Compound & Space group & System & Method & Remark & Result \\
\hline
amorphous SiO$_2$ with 4.1 OH/nm² & - & reaction O-H* + O-AlMeCl* → (O)2AlCl* + CH4 (later ligand exchange; following O-H* + AlMe2Cl → O-AlMeCl* + CH4; the grafted Al is bonded to one O and one OH of the surface), 1.45 nm² cell & transition-state theory on ωB97M-V//r²SCAN+rVV10 with a CCSD(T) cluster correction & r2SCAN+rVV10 missed its lab check on barriers; one patch of a glass that a learned potential made & log₁₀ of the first-order rate constant for barrier crossing at 100 °C, in s⁻¹ -5.6; log₁₀ of the first-order rate constant for barrier crossing at 200 °C, in s⁻¹ -1.6; log₁₀ of the first-order rate constant for barrier crossing at 300 °C, in s⁻¹ 0.9; log₁₀ of the first-order rate constant for barrier crossing at 400 °C, in s⁻¹ 2.7 \\
amorphous InGaZnO$_4$ with 6.9 OH groups/nm² & - & C atom (bonded to 3 H and N; one of 8 alike) of intact adsorbed Hf(NMe2)4, coverage 0.86 per nm² & r²SCAN ΔSCF on r²SCAN+rVV10 geometries & not checked against measurements; one small patch, and a learned potential made the glass; the surface is metastable, as it has a lower form & core-level shift (CLS) of C 1s referenced to the C atom with 3 H and one N as nearest neighbors in an isolated Hf(NMe2)4 molecule -0.43 eV; carbon 1s chemical shift (initial-state part, relative to carbon bonded to 3 H and N in TDMAH vapour) 0.38 eV; final-state relaxation part of the C 1s chemical shift relative to C bonded to 3 H and one N in an isolated Hf(NMe2)4 molecule -0.81 eV \\
N_O in amorphous In-Ga-Zn-O (In:Ga:Zn = 4:2:3) & - & charge -1, as a nitride ion, with N bonded to Ga at 1.89 Å, Zn at 1.91 Å, Ga at 2.07 Å, In at 2.13 Å & DFT (r2SCAN) & a learned potential made the glass & highest harmonic wavenumber of the defect with the host atoms frozen 704 cm⁻¹; atoms-in-molecules (AIM) charge on that nitrogen atom -1.59 e \\
oxidative addition CuCl(g) + HCl(g) → CuHCl2(g) & - & - & ωB97X-D3(BJ) & a species has a lower, rearranged form; a species is a high-lying triplet, not what would really form & Cl···H distance for the cleaved bond in the product 3.12 Å; Mayer's bond order for the ruptured chlorine-hydrogen bond in the reaction product 0.05; new Cu–Cl bond length in the product 2.07 Å; Mayer bond order of the new Cu-Cl bond in the product 1.03; new Cu–H bond length in the product 1.65 Å; Mayer bond order of the new Cu-H bond in the product 0.55 \\
CaPtIn$_2$ & #63 & r2SCAN structure, axes a < c < b & hybrid DFT (HSE06) & - & G/A (ballistic) across (001) 0.567 ×10¹⁵ S/m²; G/A (ballistic) across (100) 0.500 ×10¹⁵ S/m²; G/A (ballistic) across (010) 0.369 ×10¹⁵ S/m²; G/A (ballistic) across (110) 0.487 ×10¹⁵ S/m²; G/A (ballistic) across (101) 0.510 ×10¹⁵ S/m²; G/A (ballistic) across (011) 0.528 ×10¹⁵ S/m² \\
short-circuited capacitor of tetragonal P4mm PbTiO$_3$(001) with TiN(001) electrodes & - & 17 cation planes thick, ending in PbO, rock-salt TiN strained to fit the film, abrupt single-domain model & r²SCAN+rVV10 & not checked against measurements; the electrode is strained by up to 8.1% & ε$_{zz}$ at the film center (relative to bulk at the same in-plane lattice) 0.1 % \\
2-atom Mo cluster on the β-Si$_3$N$_4$(10$\bar{1}$0) surface with NH$_2$ and NH groups at 4.5 and 4.5 per nm², respectively & - & lowest form found, unreacted with the surface & HSE06+D3(BJ)//r²SCAN+rVV10 & the same calculation in r2SCAN+rVV10 missed its lab check; may include a change of the surface itself; rests on an intact structure that is metastable against reacting with the surface & energy released per atom when isolated adatoms aggregate into the cluster (positive if exothermic) 1.37 eV; detachment energy of one atom to an isolated adatom 2.74 eV \\
the gas-phase ion-pair formation e⁻ + HfCl2(OMe)2 → HfCl2(OMe)⁺ + OCH3⁻ + e⁻ & - & - & PBE0-D3(BJ)//ωB97X-D3(BJ) & not checked against measurements & 0 K thermochemical limit for the reaction 10.79 eV \\
single gas-phase pair of neutral Mn and Xe atoms & - & lowest electronic state found, relative to the separate atoms & scalar-relativistic PBE0 & not checked against measurements & pair potential V(r) at r = 1.3 Å 51.59 eV; pair potential V(r) at r = 1.4 Å 35.29 eV; pair potential V(r) at r = 1.5 Å 24.43 eV; pair potential V(r) at r = 1.6 Å 17.12 eV; pair potential V(r) at r = 1.8 Å 8.689 eV; pair potential V(r) at r = 2 Å 4.485 eV \\
gaseous MoO2Me⁻ & - & triplet, anion of: methyldioxomolybdenum & r²SCAN-D4//ωB97X-D3(BJ) & the singlet is spin-contaminated, so the true gap may differ much; a ground state's spin is unsure & singlet–triplet splitting ΔE$_{ST}$ (singlet minus triplet, no ZPE) 0.08 eV \\
monoclinic hafnium dioxide & #14 & Mg-vacancy pair (Mg$_{\mathrm{Hf}}$–V$_{\mathrm{O}}$), charge +1, spin 1/2, on the O site with 3 Hf at a mean 2.08 Å, about C1 symmetry, nucleus: O with 2 Hf at 2.00 to 2.10 Å and 1 Mg at 2.11 Å, 2.57 Å from the atom with the most spin & hybrid DFT (HSE06) & this charge is never the stable one & N$_p$↑ − N$_p$↓ in the atom's PAW sphere 0.067 electrons \\
SiCl adlayer on Si-terminated TiSi$_2$ (C54) (111) & - & 1.36 nm² cell & r²SCAN+rVV10//rev-vdW-DF2 & not checked against measurements; the surface itself rearranges; at best metastable in rev-vdW-DF2 & mean formation energy per adsorbate at 5.9 per nm², referenced to SiH$_4$(g), HCl(g) and H$_2$(g) -1.21 eV; mean formation energy per adsorbate at 11.0 per nm², referenced to SiH$_4$(g), HCl(g) and H$_2$(g) -0.78 eV \\
diamond cubic Si & Fd-3m & Au on Si's site next to B on Si's site, charge 0, spin 1, about C1 symmetry, nucleus: Au with 1 B at 2.27 Å and 3 Si at 2.47 to 2.49 Å, part of the defect, 2.27 Å from the atom with the most spin & PBEsol on HSE06 geometries & the ground state is unsure & spin density integrated over the atom's Voronoi cell 0.263 electrons \\
exchange reaction SiHCl$_3$(g) + SiH$_3$N(CH$_3$)$_2$(g) → SiHCl$_2$N(CH$_3$)$_2$(g) + SiH$_3$Cl(g) & - & - & ωB97M-V//ωB97X-D3(BJ) & not checked against measurements & 298 K reaction enthalpy -25.6 kJ/mol; ΔG$_r$ at 1 bar and 100 °C -25.0 kJ/mol; ΔG$_r$ at 1 bar and 200 °C -24.4 kJ/mol; ΔG$_r$ at 1 bar and 300 °C -23.6 kJ/mol; ΔG$_r$ at 1 bar and 400 °C -22.8 kJ/mol \\
gaseous CH2I2 & - & name: diiodomethane & binary-encounter-Bethe (BEB) theory on Hartree-Fock orbitals with an ωB97M-V threshold & not checked against measurements & electron-impact total ionization cross section (TICS) at 70 eV 12.8 Å²; electron-impact total ionization cross section (TICS) at 100 eV 11.8 Å²; electron-impact total ionization cross section (TICS) at 200 eV 8.66 Å²; electron-impact total ionization cross section (TICS) at 500 eV 4.78 Å²; electron-impact total ionization cross section (TICS) at 1000 eV 2.82 Å² \\
oxygen vacancy with incorporated nitrogen near the interface between amorphous Al$_2$O$_3$ and the amorphous InGaZn$_4$O$_7$ beneath it & - & 1.0 Å into the amorphous InGaZn4O7 from interface 1 & DFT (r2SCAN) & one site in one model; not checked against measurements & binding energy E$_b$ referenced to an isolated N atom, positive for a bound state, with the defect charge unchanged at 0 5.17 eV \\
tetragonal (P42/nmc) Hf0.5Zr0.5O2 with Al on 6.25% of the cation sites and compensating vacancies on 1.56% of the O sites & - & clamped to the polar phase's (001) plane at 0% biaxial strain, in its own lowest orientation, one quasi-random Hf15Zr15Al2O63 cell & DFT (LDA) & not checked against measurements; the tetragonal cell is distorted, and is tetragonal only on average & average high-frequency dielectric constant ε$_∞$ 5.21 \\
unimolecular decomposition of the isolated, weakly bound CHFBr$_2$⁻ complex to CFBr$_2$⁻ and atomic H & - & - & ωB97M-V//ωB97X-D3(BJ) & not checked against measurements & dissociation energy at 0 K 2.79 eV \\
gas-phase dissociative ionization e⁻ + Mg(NH2)(NEtMe) → Mg(NEtMe)⁺ (rearranged) + NH2 + 2 e⁻ & - & - & B2GP-PLYP-D3(BJ)//ωB97X-D3(BJ) & not checked against measurements & 0 K thermochemical limit for the reaction 10.20 eV \\
gas-phase reaction ZnCl(NiPr2) → ZnHCl + iPrN=CMe2 & - & - & r²SCAN-D4//PBE0-D3(BJ) & not checked against measurements & ΔH_298K for the reaction 82.6 kJ/mol \\
hydrolysis of the Si–N bond in the silicon nitride cluster model Si(NHSiH$_3$)$_2$(NH$_2$)-NHSiH$_3$ by water in aqueous solution & - & 3 further explicit waters, in pure water, associative path & r²SCAN-D4/SMD//B3LYP-D4 & this method missed its lab check & complexation free energy at 25 °C (reactant complex minus separated reactants) 7.6 kJ/mol; free energy of the Si–O bond-forming transition state TS1 relative to the isolated reactants at 25 °C 74.7 kJ/mol; ΔG for forming the first intermediate, an adduct, from the separate reactants at 25 °C -4.1 kJ/mol; ΔG‡ of TS2 (2 H transfers) measured from the separated reactants at 25 °C 38.3 kJ/mol; relative Gibbs energy of the adduct INT2 (25 °C, separated reactants as zero) 17.2 kJ/mol; relative free energy of the product complex (PC) at 25 °C, with the sum of the isolated reactants set to zero -34.8 kJ/mol \\
8-formula-unit SrTiO$_3$ perovskite supercell with 2 Hf substituted for Ti & - & one quasi-random cell, stress-free, space group Cmc21, pseudocubic axes a ≤ b ≤ c, single domain at 0 K and fixed strain & DFT (LDA) & the same calculation in r2SCAN+rVV10 missed its lab check; functionals give different space groups; the cell is polar, so this may be a frozen ferroelectric's response; omits the quantum motion that keeps real SrTiO3 non-polar & dielectric constant along b between fields of ±1 MV/cm 147; b-axis polarization induced by an electric field of 1 MV/cm 12.89 μC/cm²; stored energy density at 1 MV/cm along the b axis 4.60 J/cm³ \\
m-zirconium oxide & - & Ga incorporated on the Zr sublattice (Ga$_{\mathrm{Zr}}$), charge -1, no free-carrier scattering, 1e20 defects/cm³, 300 K, relaxation-time approximation & HSE06 (partly with r²SCAN force constants) + T-matrix and Boltzmann transport & the same calculation in r2SCAN missed its lab check on dopants that give free carriers; the defect's scattering is probably a little low; the host's anharmonic force constants fit less well than usual & frequency up to which the spectral thermal conductivity integrates to 50% of κ$_{lat}$ 2.6 THz; phonon mean free path at 50% cumulative thermal conductivity 27 nm \\
gaseous ReO3Me⁻ & - & doublet, anion of: methyltrioxorhenium & ωB97X-D3(BJ) & - & maximum Hirshfeld spin population ρ$_s$(O) 0.31; integrated Hirshfeld spin density on the methyl group 0.04 \\